Task: estimate the ωB97X-D3(BJ) result for SnH3Cl + SiH4 → SnH4 + SiH3Cl (gas-phase ligand exchange).
Answer: internuclear separation of the reacting Sn–Cl bond in the first reactant 2.32 Å, Mayer bond order of the reacting Sn-Cl bond in the first reactant 0.94, q(Sn) (Hirshfeld, reactant 1) 0.45 e, r(Si-H) for the reacting bond of reactant 2 1.48 Å, Mayer bond order (MBO) of the reactive Si–H bond in the second reactant 0.96 and charge on the silicon centre in the second reactant by Hirshfeld partitioning 0.29 e